- AlGa4NP4 (Cm): HSE06@PBE calculated band gap 1.00 eV